{"formula": "Al-substituted W(100) (one host atom replaced in the top layer)", "xc": "rev-vdW-DF2", "height of Al above the clean surface's top atoms [Å]": 0.12, "displacement of Al from the lattice site [Å]": 0.28, "distance from Al to the nearest W [Å]": 2.76, "Bader charge of Al [e]": 0.71, "largest displacement of a host atom [Å]": 0.27}